TlErS$_2$ (R$\bar{3}$m), free holes by r²SCAN+SOC => thermoelectric power at 900 K and a carrier density of 1e+18 cm⁻³ 527 μV K⁻¹, thermoelectric power at 900 K and a carrier density of 1e+19 cm⁻³ 331 μV K⁻¹, thermoelectric power at 900 K and a carrier density of 1e+20 cm⁻³ 154 μV K⁻¹
SrMg5Bi4 (P-3m1), electrons by HSE06+SOC => thermoelectric power at 900 K and a carrier density of 1e+18 cm⁻³ -82 μV K⁻¹, thermoelectric power at 900 K and a carrier density of 1e+19 cm⁻³ -93 μV K⁻¹, thermoelectric power at 900 K and a carrier density of 1e+20 cm⁻³ -149 μV K⁻¹, thermoelectric power at 900 K and a carrier density of 1e+21 cm⁻³ -55 μV K⁻¹
Na$_2$Cd$_3$(P$_2$O$_7$)$_2$ (P$\bar{1}$), negative charge carriers (e⁻) by HSE06+SOC => thermoelectric power at 900 K and a carrier density of 1e+18 cm⁻³ -540 μV K⁻¹, thermoelectric power at 900 K and a carrier density of 1e+19 cm⁻³ -343 μV K⁻¹, thermoelectric power at 900 K and a carrier density of 1e+20 cm⁻³ -160 μV K⁻¹
YTa$_3$N$_6$ (P2$_1$/m), free holes by HSE06+SOC => thermoelectric power at 900 K and a carrier density of 1e+18 cm⁻³ 670 μV K⁻¹, thermoelectric power at 900 K and a carrier density of 1e+19 cm⁻³ 477 μV K⁻¹, thermoelectric power at 900 K and a carrier density of 1e+20 cm⁻³ 286 μV K⁻¹, thermoelectric power at 900 K and a carrier density of 1e+21 cm⁻³ 127 μV K⁻¹
Sr$_2$Ca$_2$Bi$_2$Se (I4/mmm), free holes by r²SCAN+SOC (remark: The undoped crystal's own electrons and holes change the coefficient by 10 μV/K or more up to 10¹⁸ per cm³ at 900 K, and the second set's often at heavier doping and lower temperature too. Those values hang on the gap, and on giving electrons and holes the same relaxation time. r2SCAN usually makes a gap too narrow. HSE06 gives these bands a gap of 0.48 eV) => thermoelectric power at 900 K and a carrier density of 1e+18 cm⁻³ 213 μV K⁻¹, thermoelectric power at 900 K and a carrier density of 1e+19 cm⁻³ 335 μV K⁻¹, thermoelectric power at 900 K and a carrier density of 1e+20 cm⁻³ 176 μV K⁻¹, thermoelectric power at 900 K and a carrier density of 1e+21 cm⁻³ 49 μV K⁻¹
CsLi$_2$(NH$_2$)$_3$ (Cmcm), negative charge carriers (e⁻) by HSE06+SOC => thermoelectric power at 900 K and a carrier density of 1e+18 cm⁻³ -543 μV K⁻¹, thermoelectric power at 900 K and a carrier density of 1e+19 cm⁻³ -346 μV K⁻¹, thermoelectric power at 900 K and a carrier density of 1e+20 cm⁻³ -163 μV K⁻¹
Zn$_4$BeS$_5$ (I$\bar{4}$m2), free holes by r²SCAN+SOC => thermoelectric power at 900 K and a carrier density of 1e+18 cm⁻³ 705 μV K⁻¹, thermoelectric power at 900 K and a carrier density of 1e+19 cm⁻³ 507 μV K⁻¹, thermoelectric power at 900 K and a carrier density of 1e+20 cm⁻³ 313 μV K⁻¹, thermoelectric power at 900 K and a carrier density of 1e+21 cm⁻³ 147 μV K⁻¹
AgRh(SO$_4$)$_2$ (C2/m), negative charge carriers (e⁻) by HSE06+SOC => thermoelectric power at 900 K and a carrier density of 1e+18 cm⁻³ -800 μV K⁻¹, thermoelectric power at 900 K and a carrier density of 1e+19 cm⁻³ -602 μV K⁻¹, thermoelectric power at 900 K and a carrier density of 1e+20 cm⁻³ -403 μV K⁻¹, thermoelectric power at 900 K and a carrier density of 1e+21 cm⁻³ -202 μV K⁻¹
Cu$_2$MgSiSe$_2$S$_2$ (Fmm2), negative charge carriers (e⁻) by r²SCAN+SOC => thermoelectric power at 900 K and a carrier density of 1e+18 cm⁻³ -485 μV K⁻¹, thermoelectric power at 900 K and a carrier density of 1e+19 cm⁻³ -295 μV K⁻¹, thermoelectric power at 900 K and a carrier density of 1e+20 cm⁻³ -160 μV K⁻¹, thermoelectric power at 900 K and a carrier density of 1e+21 cm⁻³ -121 μV K⁻¹
Mg2Al2Te2S3 (P-3m1), electrons by r²SCAN+SOC => thermoelectric power at 900 K and a carrier density of 1e+18 cm⁻³ -659 μV K⁻¹, thermoelectric power at 900 K and a carrier density of 1e+19 cm⁻³ -461 μV K⁻¹, thermoelectric power at 900 K and a carrier density of 1e+20 cm⁻³ -268 μV K⁻¹, thermoelectric power at 900 K and a carrier density of 1e+21 cm⁻³ -108 μV K⁻¹
lautite (CuAsS) (Pnma), free holes by r²SCAN+SOC (remark: The undoped crystal's own electrons and holes change the coefficient by 10 μV/K or more up to 10¹⁹ per cm³ at 300 K, up to 10²⁰ at 600 K and up to 10²⁰ at 900 K, and the second set's often at heavier doping and lower temperature too. Those values, of which some even have their sign reversed, hang on the overlap, and on giving electrons and holes the same relaxation time. r2SCAN can close a real gap. HSE06 gives these bands a gap of 0.57 eV) => thermoelectric power at 900 K and a carrier density of 1e+18 cm⁻³ -60 μV K⁻¹, thermoelectric power at 900 K and a carrier density of 1e+19 cm⁻³ -50 μV K⁻¹, thermoelectric power at 900 K and a carrier density of 1e+20 cm⁻³ 45 μV K⁻¹, thermoelectric power at 900 K and a carrier density of 1e+21 cm⁻³ 108 μV K⁻¹
KErS$_2$ (R$\bar{3}$m), free holes by hybrid DFT (HSE06) => thermoelectric power at 900 K and a carrier density of 1e+18 cm⁻³ 706 μV K⁻¹, thermoelectric power at 900 K and a carrier density of 1e+19 cm⁻³ 508 μV K⁻¹, thermoelectric power at 900 K and a carrier density of 1e+20 cm⁻³ 312 μV K⁻¹, thermoelectric power at 900 K and a carrier density of 1e+21 cm⁻³ 140 μV K⁻¹
LiMg(NH3)2(BH4)3 (P63/m), holes by r²SCAN+SOC => thermoelectric power at 900 K and a carrier density of 1e+18 cm⁻³ 848 μV K⁻¹, thermoelectric power at 900 K and a carrier density of 1e+19 cm⁻³ 650 μV K⁻¹, thermoelectric power at 900 K and a carrier density of 1e+20 cm⁻³ 452 μV K⁻¹, thermoelectric power at 900 K and a carrier density of 1e+21 cm⁻³ 258 μV K⁻¹
CsSmS$_2$ (P6$_3$/mmc), negative charge carriers (e⁻) by hybrid DFT (HSE06) => thermoelectric power at 900 K and a carrier density of 1e+18 cm⁻³ -659 μV K⁻¹, thermoelectric power at 900 K and a carrier density of 1e+19 cm⁻³ -461 μV K⁻¹, thermoelectric power at 900 K and a carrier density of 1e+20 cm⁻³ -266 μV K⁻¹, thermoelectric power at 900 K and a carrier density of 1e+21 cm⁻³ -99 μV K⁻¹
Ba$_3$SrSi$_2$O$_8$ (P$\bar{3}$m1), negative charge carriers (e⁻) by r²SCAN+SOC => thermoelectric power at 900 K and a carrier density of 1e+18 cm⁻³ -743 μV K⁻¹, thermoelectric power at 900 K and a carrier density of 1e+19 cm⁻³ -544 μV K⁻¹, thermoelectric power at 900 K and a carrier density of 1e+20 cm⁻³ -348 μV K⁻¹, thermoelectric power at 900 K and a carrier density of 1e+21 cm⁻³ -160 μV K⁻¹
CaPb$_3$ (Pm$\bar{3}$m), free holes by HSE06+SOC => thermoelectric power at 900 K and a carrier density of 1e+18 cm⁻³ -27 μV K⁻¹, thermoelectric power at 900 K and a carrier density of 1e+19 cm⁻³ -27 μV K⁻¹, thermoelectric power at 900 K and a carrier density of 1e+20 cm⁻³ -24 μV K⁻¹, thermoelectric power at 900 K and a carrier density of 1e+21 cm⁻³ 10 μV K⁻¹
NdCuOTe (P4/nmm), electrons by hybrid DFT (HSE06) => thermoelectric power at 900 K and a carrier density of 1e+18 cm⁻³ -746 μV K⁻¹, thermoelectric power at 900 K and a carrier density of 1e+19 cm⁻³ -548 μV K⁻¹, thermoelectric power at 900 K and a carrier density of 1e+20 cm⁻³ -350 μV K⁻¹, thermoelectric power at 900 K and a carrier density of 1e+21 cm⁻³ -159 μV K⁻¹
Mg$_6$ZrO$_8$ (Fm$\bar{3}$m), negative charge carriers (e⁻) by HSE06+SOC => thermoelectric power at 900 K and a carrier density of 1e+18 cm⁻³ -528 μV K⁻¹, thermoelectric power at 900 K and a carrier density of 1e+19 cm⁻³ -332 μV K⁻¹, thermoelectric power at 900 K and a carrier density of 1e+20 cm⁻³ -149 μV K⁻¹
ordered Mg$_{0.5}$Hg$_{0.5}$Te (P$\bar{4}$m2), negative charge carriers (e⁻) by r²SCAN+SOC => thermoelectric power at 900 K and a carrier density of 1e+18 cm⁻³ -374 μV K⁻¹, thermoelectric power at 900 K and a carrier density of 1e+19 cm⁻³ -206 μV K⁻¹, thermoelectric power at 900 K and a carrier density of 1e+20 cm⁻³ -120 μV K⁻¹
SrTe2F10 (C2/c), holes by r²SCAN+SOC => thermoelectric power at 900 K and a carrier density of 1e+18 cm⁻³ 824 μV K⁻¹, thermoelectric power at 900 K and a carrier density of 1e+19 cm⁻³ 625 μV K⁻¹, thermoelectric power at 900 K and a carrier density of 1e+20 cm⁻³ 427 μV K⁻¹, thermoelectric power at 900 K and a carrier density of 1e+21 cm⁻³ 228 μV K⁻¹
BaAl$_2$O$_4$ (Ama2), free holes by r²SCAN+SOC => thermoelectric power at 900 K and a carrier density of 1e+18 cm⁻³ 781 μV K⁻¹, thermoelectric power at 900 K and a carrier density of 1e+19 cm⁻³ 583 μV K⁻¹, thermoelectric power at 900 K and a carrier density of 1e+20 cm⁻³ 386 μV K⁻¹, thermoelectric power at 900 K and a carrier density of 1e+21 cm⁻³ 200 μV K⁻¹
SrAu$_2$O$_4$ (I4$_1$/a), free holes by r²SCAN+SOC => thermoelectric power at 900 K and a carrier density of 1e+18 cm⁻³ 869 μV K⁻¹, thermoelectric power at 900 K and a carrier density of 1e+19 cm⁻³ 671 μV K⁻¹, thermoelectric power at 900 K and a carrier density of 1e+20 cm⁻³ 473 μV K⁻¹, thermoelectric power at 900 K and a carrier density of 1e+21 cm⁻³ 278 μV K⁻¹
alpha-Ta2C (P-3m1), holes by r²SCAN+SOC (remark: The undoped crystal's own electrons and holes change the coefficient by 10 μV/K or more up to 10²¹ per cm³ at 300 K, up to 10²¹ at 600 K and up to 10²¹ at 900 K, and the second set's often at heavier doping and lower temperature too. Those values, of which some even have their sign reversed, hang on the overlap, and on giving electrons and holes the same relaxation time. r2SCAN can close a real gap. HSE06 gives these bands no gap) => thermoelectric power at 900 K and a carrier density of 1e+18 cm⁻³ -67 μV K⁻¹, thermoelectric power at 900 K and a carrier density of 1e+19 cm⁻³ -67 μV K⁻¹, thermoelectric power at 900 K and a carrier density of 1e+20 cm⁻³ -67 μV K⁻¹, thermoelectric power at 900 K and a carrier density of 1e+21 cm⁻³ -62 μV K⁻¹
Ta$_2$Pt$_3$S$_8$ (Pbam), free holes by r²SCAN+SOC (remark: The undoped crystal's own electrons and holes change the coefficient by 10 μV/K or more up to 10¹⁸ per cm³ at 600 K and up to 10¹⁹ at 900 K, and the second set's often at heavier doping and lower temperature too. Those values, of which some even have their sign reversed, hang on the gap, and on giving electrons and holes the same relaxation time. r2SCAN usually makes a gap too narrow. HSE06 gives these bands a gap of 1.15 eV) => thermoelectric power at 900 K and a carrier density of 1e+18 cm⁻³ -184 μV K⁻¹, thermoelectric power at 900 K and a carrier density of 1e+19 cm⁻³ 398 μV K⁻¹, thermoelectric power at 900 K and a carrier density of 1e+20 cm⁻³ 303 μV K⁻¹, thermoelectric power at 900 K and a carrier density of 1e+21 cm⁻³ 138 μV K⁻¹